First-principles data

| compound | space group | case | theory | remark | result | lab value |
|---|---|---|---|---|---|---|
| cubic indium oxide(110) surface | - | outermost layer InO2, subsurface In2O2, from the bulk band edges | HSE06 | - | ionization energy 6.97 eV | In2O3 (Ia-3): ionisation energy 8.15 eV |
| wolframite-type MnMoO4 | P2/c | (001) surface, ending in O over O and MnMo | r2SCAN+U | - | local magnetic moment of the topmost Mn atoms 4.08 μB | - |
| YInO3 | P63cm | O vacancy, site 6c at 0.31 0 0.1 | DD-RSH-CAM | further charges may be stable | emission linewidth at 300 K for hole capture by the +1 charge state 0.65 eV | - |
| Cl5RbSn2 | I4/mcm | neutral missing Rb atom (v_Rb), rubidium-rich environment | r2SCAN+rVV10 | - | unrelaxed formation energy E_f 5.44 eV | - |
| chalcopyrite As2BeSi | I-42d | Si self-interstitial (Si_i) | HSE06 | - | (+2/0) charge transition level above the VBM 0.87 eV; (+2/0) charge transition level below the CBM 0.79 eV; (0/-1) charge transition level above the VBM 1.62 eV; (0/-1) charge transition level below the CBM 0.04 eV | - |
| AgCuGeSe3 | Cc | Al dopant on a Ge site (Al_Ge) | r2SCAN with HSE06 band edges | - | (0/-1) charge transition level above the VBM 0.16 eV; (0/-1) charge transition level below the CBM 0.29 eV | - |
| CdHgTe2 | P-4m2 | In dopant on a Cd site (In_Cd) | r2SCAN+rVV10 with HSE06 band edges | - | (+1/0) charge transition level above the VBM 0.72 eV; (+1/0) charge transition level below the CBM 0.00 eV | - |
| HfO2 | Pca21 | Al on Hf's site next to Ta on Hf's site | r2SCAN | some electrons of Al_Hf–Ta_Hf(-3) may be the host's own | (-2/-3) charge transition level above the VBM 4.52 eV | - |
| Zr4BN3 | Pm-3m | dilute Si solute | r2SCAN | it replaces N | ΔH_sol at saturation 3.41 eV; volume change 15.1 Å³ per solute atom | - |
| Bi6CaO20V4 | P-1 | Pb dopant on a Bi site (Pb_Bi), Wyckoff site 2i, x = 0.2, y = 0.71, z = 0.67 | HSE06 | - | (+1/-1) charge transition level above the VBM 0.95 eV; (+1/-1) charge transition level below the CBM 3.03 eV | - |
| CLa8N3 | C2/m | - | r2SCAN+rVV10 | - | formation enthalpy -0.85 eV atom⁻¹ | - |
| MgNi2O3(101) surface | Immm | outermost layer NiO, subsurface MgO, from the bulk band edges | r2SCAN+U | - | electron affinity χ 1.86 eV | - |